At the HSE06 level, Zr3Ga (space group Pm-3n) shows a K0 of 106 GPa.